DFT results

HSE06+D3 predicts that RbInTe2 (space group I4/mcm) has an atomic volume of 33.7 Å³/atom. HSE06 gives Cu2ZnSiTe2S2 (space group C2) an atomic volume of 22.2 Å³/atom. r2SCAN predicts that Fe7Ni2 (space group P-3m1) has an atomic volume of 11.6 Å³/atom. r2SCAN gives InCrO3 (space group Pnma) an atomic volume of 10.5 Å³/atom.